Simulation summary

Formula  Space group  System  Method  Calculated E_g,surf [eV]
(112̄0)-oriented rhombohedral BaCN₂ surface  -  outermost layer 2 N, subsurface Ba₂C₂  r2SCAN  2.42
(100)-oriented tetragonal SrV₄O₉ surface  P4/n, #85  outermost layer O, subsurface VO  r²SCAN+U  1.69